Computed values

Task: estimate the ωB97M-V//ωB97X-D3(BJ) result for the gas-phase dissociation HfCl4(thf)⁻ → HfCl4⁻ + THF (thf: tetrahydrofuran) (remark: not checked against measurements).
Answer: ΔE_diss(0 K) 0.47 eV

Q: What does ωB97M-V//ωB97X-D3(BJ) give for the gas-phase dissociation GeMe3(NEt2)⁺ → GeMe2(NEt2)⁺ + CH3 (remark: not checked against measurements)?
A: The ΔE_diss(0 K) is 1.79 eV.

Task: estimate the ωB97M-V//ωB97X-D3(BJ) result for the ReOCl2⁺ + Cl dissociation pathway of isolated ReOCl3⁺ (remark: not checked against measurements; a ground state's spin is unsure).
Answer: ΔE_diss(0 K) 3.18 eV

Task: estimate the ωB97M-V//ωB97X-D3(BJ) result for the gas-phase dissociation AlH2(hmds)⁺ → AlH(hmds)⁺ (rearranged) + H (hmds: bis(trimethylsilyl)amido) (remark: not checked against measurements).
Answer: ΔE_diss(0 K) 0.99 eV

Q: What does ωB97M-V//ωB97X-D3(BJ) give for the gas-phase dissociation TiCl(OMe)2⁻ → Ti(OMe)2 + Cl⁻ (remark: not checked against measurements; a ground state's spin is unsure)?
A: The ΔE_diss(0 K) is 1.93 eV.

Task: estimate the ωB97M-V//ωB97X-D3(BJ) result for the gas-phase dissociation Si(nPr)⁺ → Si⁺ + nPr (remark: not checked against measurements).
Answer: ΔE_diss(0 K) 4.32 eV

Q: What does ωB97M-V//ωB97X-D3(BJ) give for the gas-phase dissociation SiF(NHMe)⁺ → Si(NHMe) + F⁺ (remark: not checked against measurements)?
A: The ΔE_diss(0 K) is 14.70 eV.

Task: estimate the ωB97M-V//ωB97X-D3(BJ) result for the gas-phase dissociation Rh(C5Me5)⁺ → Rh⁺ + C5Me5 (remark: not checked against measurements; an atom's spin-orbit lowering may be too small).
Answer: ΔE_diss(0 K) 4.58 eV

Task: estimate the ωB97M-V//ωB97X-D3(BJ) result for the unimolecular decomposition MgHCl⁻ → Cl + MgH⁻ in vacuum (remark: not checked against measurements).
Answer: ΔE_diss(0 K) 4.52 eV

Task: estimate the ωB97M-V//ωB97X-D3(BJ) result for the gas-phase dissociation Ru(Me-amd)(CO)⁻ → Ru(CO) + Me-amd⁻ (Me-amd: N,N'-dimethylacetamidinato) (remark: not checked against measurements).
Answer: ΔE_diss(0 K) 2.64 eV

Q: What does ωB97M-V//ωB97X-D3(BJ) give for the gas-phase dissociation SiF3(SMe)⁺ → SiF3 + SMe⁺ (remark: not checked against measurements)?
A: The ΔE_diss(0 K) is 3.49 eV.

Task: estimate the ωB97M-V//ωB97X-D3(BJ) result for the unimolecular decomposition SeHCl⁻ → H + SeCl⁻ in vacuum (remark: not checked against measurements).
Answer: ΔE_diss(0 K) 2.26 eV

Task: estimate the ωB97M-V//ωB97X-D3(BJ) result for the gas-phase dissociation Ir(NMe2)⁻ → Ir⁻ + NMe2 (remark: not checked against measurements).
Answer: ΔE_diss(0 K) 2.17 eV

Q: What does ωB97M-V//ωB97X-D3(BJ) give for the gas-phase dissociation MoMeF4⁻ → MoMeF3⁻ + F (remark: not checked against measurements)?
A: The ΔE_diss(0 K) is 5.53 eV.

Task: estimate the ωB97M-V//ωB97X-D3(BJ) result for the gas-phase dissociation AlMe(nBu)⁺ → AlMe + nBu⁺ (rearranged) (remark: not checked against measurements).
Answer: ΔE_diss(0 K) 3.03 eV

Task: estimate the ωB97M-V//ωB97X-D3(BJ) result for the gas-phase dissociation ZrCpMe3⁻ → ZrMe3 + Cp⁻ (remark: not checked against measurements).
Answer: ΔE_diss(0 K) 2.81 eV

Q: What does ωB97M-V//ωB97X-D3(BJ) give for the gas-phase dissociation WH2F3⁻ → WH2F2⁻ + F (remark: not checked against measurements; a ground state's spin is unsure; spin-contaminated)?
A: The ΔE_diss(0 K) is 6.00 eV.

Q: What does ωB97M-V//ωB97X-D3(BJ) give for the gas-phase dissociation HiPr-fmd⁺ → (CH3)2CHNCHNH + iPr⁺ (parent molecule: N,N'-diisopropylformamidine) (remark: not checked against measurements)?
A: The ΔE_diss(0 K) is 2.81 eV.

Task: estimate the ωB97M-V//ωB97X-D3(BJ) result for the gas-phase dissociation S(OH)(OEt)⁻ (rearranged) → S(OH) + OEt⁻ (remark: not checked against measurements).
Answer: ΔE_diss(0 K) 2.32 eV

Task: estimate the ωB97M-V//ωB97X-D3(BJ) result for gas-phase elimination of the SH⁻ anion from Si(SH)2⁻ to leave Si(SH) (remark: not checked against measurements).
Answer: ΔE_diss(0 K) 1.97 eV

Task: estimate the ωB97M-V//ωB97X-D3(BJ) result for the gas-phase dissociation Ru(chd)⁺ → Ru⁺ + chd (chd: 1,3-cyclohexadiene) (remark: not checked against measurements; unsure, as CCSD(T) disagrees; an atom's spin-orbit lowering may be too small).
Answer: ΔE_diss(0 K) 3.08 eV

Q: What does ωB97M-V//ωB97X-D3(BJ) give for the gas-phase dissociation CuH(vtms)⁻ → Cu(vtms) + H⁻ (vtms: vinyltrimethylsilane) (remark: not checked against measurements)?
A: The ΔE_diss(0 K) is 3.24 eV.

Task: estimate the ωB97M-V//ωB97X-D3(BJ) result for gas-phase fragmentation of the TaO2I⁻ anion to O⁻ and neutral TaOI (remark: not checked against measurements; a ground state's spin is unsure).
Answer: ΔE_diss(0 K) 8.29 eV

Q: What does ωB97M-V//ωB97X-D3(BJ) give for the gas-phase dissociation AlMe2I⁺ → AlMeI + CH3⁺ (remark: not checked against measurements)?
A: The ΔE_diss(0 K) is 4.32 eV.